Boltzmann equation in r2SCAN+rVV10 run on Nowotny–Juza AsLiZn finished: share of the lattice thermal conductivity that is tunnelling between modes at 300 K by the Boltzmann equation in r2SCAN = 1.01 %, ratio of the best direction's lattice thermal conductivity to the worst's at 300 K by the Boltzmann equation in r2SCAN = 1.00, lattice thermal conductivity in its worst direction at 300 K by the Boltzmann equation in r2SCAN = 7.30 W/(m K), mean width of the phonons, as a share of their frequency, at 300 K by the Boltzmann equation in r2SCAN = 1.36 %, mean lattice thermal conductivity at 300 K by the Boltzmann equation in r2SCAN = 7.30 W/(m K)